hexagonal AgCsK4P2 (P6_3/mmc, hexagonal) by r2SCAN+rVV10 => mean Bader charge (Cs) 0.65 e, mean Bader charge (K) 0.73 e, mean Bader charge (Ag) -0.32 e, mean Bader charge (P) -1.62 e
tetragonal Cu4MgTi (P4/mmm, tetragonal) by r2SCAN meta-GGA => mean Bader charge (Mg) 1.56 e, mean Bader charge (Ti) 1.35 e, mean Bader charge (Cu) -0.73 e